Simulation summary

| crystal | space group | functional | result |
|---|---|---|---|
| cubic SnIrHfLi | #216 | DFT (r2SCAN) | density 12.43 g/cm³; cohesive energy 5.39 eV/atom |
| rhombohedral Al2Co4TaTi | #166 | DFT (r2SCAN) | volume 12.6 Å³ per atom |
| rhombohedral Na2TeI6 | #148 | r2SCAN+rVV10 | energy of formation -0.73 eV per atom |
| orthorhombic RhMoAs | #62 | DFT (r2SCAN) | volume 14.7 Å³ per atom |
| Cs2InCrCl6 | Fm-3m | r2SCAN+U+rVV10 | density 3.68 g/cm³; energy above competing phases 28 meV/atom |
| cubic CoKCl3 | #221 | r2SCAN+rVV10 | density 3.00 g/cm³; cohesive energy 3.48 eV/atom |
| monoclinic ScSr2SbO6 | #14 | DD-r2SCANH with spin-orbit coupling | calculated band gap 7.08 eV |
| tetragonal MgK2Cl2F2 | #139 | DD-r2SCANH | calculated band gap 9.73 eV |